Simulation summary

Task: estimate the HSE06 with spin-orbit coupling where it matters, at 300 K result for GaAlO₃ (Pna2₁).
Answer: density-of-states mass of the electrons in HSE06 0.33 mₑ

Q: What does HSE06 with spin-orbit coupling where it matters, at 300 K give for Y₆TeO₁₂ (R3̄)?
A: The density-of-states mass of the electrons in HSE06 is 0.81 mₑ.

Q: What does HSE06 with spin-orbit coupling where it matters, at 300 K give for cubic PbTiO₃ (Pm3̄m)?
A: The density-of-states mass of the electrons in HSE06 is 3.78 mₑ.

Task: estimate the HSE06 with spin-orbit coupling where it matters, at 300 K result for Cd4BeSe5 (I-4) (carriers: electrons).
Answer: density-of-states mass of the electrons in HSE06 0.14 mₑ

Q: What does HSE06 with spin-orbit coupling where it matters, at 300 K give for HgGeN2 (Pna21)?
A: The density-of-states mass of the electrons in HSE06 is 0.14 mₑ.

Task: estimate the HSE06 with spin-orbit coupling where it matters, at 300 K result for SrBi2O6 (P-31m).
Answer: density-of-states mass of the electrons in HSE06 0.42 mₑ

Q: What does HSE06 with spin-orbit coupling where it matters, at 300 K give for double perovskite Sr₂AlTaO₆?
A: The density-of-states mass of the electrons in HSE06 is 1.50 mₑ.

Q: What does HSE06 with spin-orbit coupling where it matters, at 300 K give for ZnGeO₃ ilmenite?
A: The density-of-states mass of the electrons in HSE06 is 0.27 mₑ.